Simulation summary

Task: estimate the DD-RSH-CAM result for an O monovacancy in double perovskite MoMgBa<sub>2</sub>O<sub>6</sub> (remark: further charges may be stable).
Answer: (1+/2+) CTL above the VBM 3.41 eV and (1+/2+) CTL below the CBM 1.08 eV

Q: What does r2SCAN with HSE06 band edges give for interstitial Dy in Dy2O3 (P-3m1)?
A: The zero-phonon line energy E<sub>ZPL</sub> for capture of a hole by the defect with charge +2 is 4.16 eV, the relaxation energy for hole capture in charge state +2 is 0.62 eV, the emission peak energy for radiative hole capture in charge state +2 is 3.54 eV and the spectral width of the emission at T = 300 K (h⁺ capture, initial q = +2) is 0.55 eV.

Task: estimate the r²SCAN result for HfTi3C4 (Pm-3m).
Answer: volume 10.8 Å³ per atom

Task: estimate the r²SCAN result for the (1 0 -1) face of Fe<sub>5</sub>O<sub>7</sub> (C2/m, no. 12) (top layer FeO, then FeO and O).
Answer: work function Φ 5.25 eV